1. orthorhombic As2 Ge1 Sr5 (Cmcm, No. 63): PET-MAD, harmonic, on a structure that the potential relaxed and DFT didn't lowest optical phonon at Γ (negative if imaginary) by a learned potential -37 cm⁻¹, highest phonon at Γ without the LO shift by a learned potential 180 cm⁻¹, lowest phonon among the waves that double the cell (negative if imaginary) by a learned potential -35 cm⁻¹, most imaginary phonon (negative, or 0 if there is none) by a learned potential -37 cm⁻¹, top of the phonon spectrum by a learned potential 197 cm⁻¹
2. In2MoO3 (P3): PET-MAD, harmonic, on a structure that the potential relaxed and DFT didn't lowest optical phonon at Γ (negative if imaginary) by a learned potential -16 cm⁻¹, highest phonon at Γ without the LO shift by a learned potential 784 cm⁻¹, lowest phonon among the waves that double the cell (negative if imaginary) by a learned potential -16 cm⁻¹, most imaginary phonon (negative, or 0 if there is none) by a learned potential -16 cm⁻¹, top of the phonon spectrum by a learned potential 784 cm⁻¹